First-principles data

Task: estimate the DFT (r2SCAN) result for TbMn2Si2 (I4/mmm, #139).
Answer: vib. free energy (50 K) 41 meV/atom, vib. free energy (100 K) 38 meV/atom, vib. free energy (200 K) 24 meV/atom, vib. free energy (298 K) 0.0 meV/atom, vib. free energy (600 K) -114 meV/atom and vib. free energy (1000 K) -325 meV/atom

Task: estimate the DFT (r2SCAN) result for γ-SnF2 (P4_12_12, #92).
Answer: wavenumber of the highest-lying longitudinal polar phonon 507 cm-1

Task: estimate the DFT (r2SCAN) result for As2Te2O9 (Cc, #9) (remark: signs depend on the cell's orientation).
Answer: electronic contribution to the Pockels coefficient r33 0.90 pm/V, electronic contribution to the Pockels coefficient r31 -0.35 pm/V, electronic contribution to the Pockels coefficient r62 -0.31 pm/V, electronic contribution to the Pockels coefficient r23 0.32 pm/V, electronic contribution to the Pockels coefficient r53 -0.29 pm/V and electronic contribution to the Pockels coefficient r21 -0.35 pm/V

Q: What does PBEsol + spin-orbit coupling give for LaNiZnSn2 (P4/nmm)?
A: The superconducting transition temperature for μ* = 0.10 is 0.00 K and the superconducting transition temperature for μ* = 0.16 is 0.00 K.

Task: estimate the DFT (r2SCAN) result for geikielite (MgTiO3) (R-3).
Answer: bandgap temperature coefficient dE_g/dT at 300 K -0.71 meV/K, zero-point renormalisation (ZPR) of E_g -813 meV, total bandgap shift (zero-point + thermal) at 300 K -912 meV, ΔE_g (0 K → 300 K) -99 meV and Tr(ε_∞)/3 4.40

Task: estimate the r2SCAN + spin-orbit coupling result for SrYAgSeS2 (Cmcm, #63).
Answer: intrinsic Seebeck coefficient at 900 K -183 uV/K

Q: What does DFT (r2SCAN) give for BiRh3O6 (Cmmm) (at 300 K)?
A: The median mean free path of heat carriers is 140 nm, the median v_g of heat-carrying phonons is 2.7 km s⁻¹ and the median relaxation time τ of the heat carriers is 41 ps.

Task: estimate the r2SCAN+rVV10 result for BiAlSeCl4 (I-4, #82) (at 300 kelvin).
Answer: 3rd-order/2nd-order force ratio in percent for thermal displacements with classical statistics 19, 100 × τ_4ph⁻¹/τ_total⁻¹ for heat-carrying modes 27 and tunnelling contribution as a percentage of thermal conductivity 53